HSE06 + SOC gives mobile electrons in cubic PbSe$_2$ (Pa$\bar{3}$) a Seebeck coefficient S at T = 900 K and doping concentration 1e+18 cm⁻³ of 78 μV/K, a Seebeck coefficient S at T = 900 K and doping concentration 1e+19 cm⁻³ of -235 μV/K, a Seebeck coefficient S at T = 900 K and doping concentration 1e+20 cm⁻³ of -246 μV/K and a Seebeck coefficient S at T = 900 K and doping concentration 1e+21 cm⁻³ of -143 μV/K.

r2SCAN gives trigonal Y$_6$MnSi$_2$S$_{14}$ (P3) a d$_{NN}$(Si–S) of 2.09 Å, a d$_{NN}$(Mn–S) of 2.55 Å and a d$_{NN}$(Y–S) of 2.74 Å.

r2SCAN gives rhombohedral AgZnF$_6$ (R$\bar{3}$) a mean onsite force constant of the silver atoms of 537 N/m, a mean onsite force constant of the zinc atoms of 183 N/m and a mean onsite force constant of the fluorine atoms of 107 N/m.

r2SCAN gives kagome FeGe a percentage lattice strain Δa/a at 1% volume dilatation of 0.33 and a percent expansion of the c axis for 1% volume expansion of 0.33.

r2SCAN predicts that orthorhombic Y$_3$O$_4$Br (Cmcm) has a phonon free energy at 50 K of 54 meV/atom, a phonon free energy at 100 K of 51 meV/atom, a phonon free energy at 200 K of 39 meV/atom, a phonon free energy at 298 K of 18 meV/atom, a phonon free energy at 600 K of -84 meV/atom and a phonon free energy at 1000 K of -277 meV/atom.

r2SCAN gives CaCu2SiS4 (I-42m) an elastic constant C$_{11}$ of 113 GPa, an elastic constant C$_{12}$ of 72.3 GPa, an elastic constant C$_{13}$ of 62.1 GPa, an elastic constant C$_{33}$ of 58.4 GPa, an elastic constant C$_{44}$ of 29.6 GPa and an elastic constant C$_{66}$ of 10.8 GPa.

r²SCAN+rVV10 predicts that rhombohedral RbPrSe$_2$ (R$\bar{3}$m) (evaluated at temperature T = 300 K) has a κ$_L$ along a in a single 100 nm grain of 3.0 W/mK, a lattice thermal conductivity along the b axis within a single 100 nm grain of 3.0 W/mK and a phonon thermal conductivity in the c direction inside one 100 nm grain of 1.4 W/mK.

r2SCAN gives trigonal KLiSO$_4$ (P31c) a √⟨u_c²⟩ of O at 298 K of 0.177 Å and an rms vibrational amplitude of oxygen in a direction perpendicular to c at 298 K of 0.157 Å.

r²SCAN+rVV10 predicts that olivine-type Ca$_2$SiSe$_4$ has an average Ca vibrational frequency ω$_{av}$ of 173 cm^-1, an average Si vibrational frequency ω$_{av}$ of 367 cm^-1 and an average Se vibrational frequency ω$_{av}$ of 136 cm^-1.

r2SCAN predicts that Bi(TeO3)F (Pca21) (remark: without LO-TO splitting) has a highest-frequency Γ mode without LO–TO splitting of 741 cm^-1.

r²SCAN + SOC predicts that inverse perovskite Sr$_3$SnO (remark: The undoped crystal's own electrons and holes change the coefficient by 10 μV/K or more up to 10¹⁹ per cm³ at 300 K, up to 10¹⁹ at 600 K and up to 10²⁰ at 900 K, and the second set's often at heavier doping and lower temperature too. Those values hang on the gap, and on giving electrons and holes the same relaxation time. r2SCAN usually makes a gap too narrow. HSE06 gives these bands no gap) has an intrinsic Seebeck coefficient at 300 K with DOS scattering of -3 μV/K, an intrinsic Seebeck coefficient at 600 K with DOS scattering of 26 μV/K and an intrinsic Seebeck coefficient at 900 K with DOS scattering of 29 μV/K.

r²SCAN+U gives monoclinic Ba$_2$GdMoO$_6$ (C2/m) a d$_{NN}$(Mo–O) of 1.91 Å, a d$_{NN}$(Gd–O) of 2.26 Å and a d$_{NN}$(Ba–O) of 2.80 Å.